DFT results

α-cristobalite SiO2(101) with 4.9 single silanols per nm², Sn atom (in Cl3H2HfO3Sn; bonded to 3 O, and to 2 O of the surface) of the adsorbed product of the step Sn-O-H* + HfCl4 → Sn-O-HfCl3* + HCl (earlier: SnCl4 binds at O-H and loses Cl as HCl, then H2O replaces the grafted group's Cl with OH, releasing HCl (three times)), coverage 0.61 per nm² by HSE06 ΔSCF on r²SCAN+rVV10 geometries (remark: not checked against measurements; the product may have lower forms) → core-level Sn 3d5/2 binding-energy shift (relative to Sn bonded to 4 Cl in gaseous SnCl4) -1.09 eV